Ti$_{3}$Ir (Fm-3m), neutral missing titanium atom (next to 8 Ti), 32-atom cell | DFT (r2SCAN) | mean radial shift ⟨Δr⟩ of the defect's first neighbours (negative if inward): -0.135 Å | maximum displacement of a host atom from its unrelaxed position: 0.135 Å
Ba2RhPdGa (P4/nmm), neutral Pd-on-Ga antisite, 30-atom cell | DFT (r2SCAN) | mean radial shift ⟨Δr⟩ of the defect's first neighbours (negative if inward): -0.124 Å | maximum displacement of a host atom from its unrelaxed position: 0.157 Å
Hf$_{2}$Zr$_{5}$C$_{3}$N$_{4}$ (Cm), neutral missing zirconium atom (site 2 of 5), 42-atom cell | DFT (r2SCAN) | mean radial shift ⟨Δr⟩ of the defect's first neighbours (negative if inward): 0.140 Å | maximum displacement of a host atom from its unrelaxed position: 0.161 Å
Sr$_{2}$MnSi$_{2}$O$_{7}$ melilite, neutral missing silicon atom, 48-atom cell | DFT (r2SCAN) | mean radial shift ⟨Δr⟩ of the defect's first neighbours (negative if inward): 0.611 Å | maximum displacement of a host atom from its unrelaxed position: 0.792 Å